| Formula | Space group | Functional | Result |
|---|---|---|---|
| Zn3CoFe8O16 | P-4m2, No. 115 | r2SCAN+U | max. atomic moment 4.01 μB; μ_0M_s 0.00 T; energy of the lowest non-ferromagnetic order relative to the ferromagnetic state -35 meV per magnetic atom |
| M-type HoTaO4 | - | Meep, on r2SCAN with the gap of HSE06 | ER of the wire-grid polarizer (WGP) at 365 nm 0.0 dB; optical transmission through the wire-grid polarizer (WGP) at 365 nm 96 % |
| Sr6BiO8 | Fm-3m, No. 225 | r²SCAN | incompressibility 86 GPa |
| K3SbS4 | I-43m, No. 217 | r2SCAN+rVV10 | D_calc 2.72 g cm⁻³; energy relative to competing phases 6 meV atom⁻¹; E_coh per atom 3.31 eV atom⁻¹ |